Computed values

When K2Li2TiS4 (Ibam) is calculated with HSEsol, the cell volume per atom is 22 Å3/atom.

We ran PBE on Mn₅Rh₇Te₂ (R3̄m, no. 166) and found that its cell volume per atom is 15 Å3/atom.

When ZrRhP (F-43m) is calculated with r2SCAN, the cell volume per atom is 18 Å3/atom.

We ran r2SCAN+rVV10 on Cs2TlNbSe4 (I-42m) and found that its cell volume per atom is 36 Å3/atom.

When NaEuMo₂O₈ (I4̄, no. 82) is calculated with r2SCAN, the cell volume per atom is 13 Å3/atom.

When Na5InO4 (P-42m) is calculated with r2SCAN, the cell volume per atom is 15 Å3/atom.

When PaNiPt₂ (Pnma, no. 62) (no spin) is calculated with r2SCAN, the cell volume per atom is 17 Å3/atom.

We ran r2SCAN on PdAuSb₄ (Amm2, no. 38) and found that its cell volume per atom is 25 Å3/atom.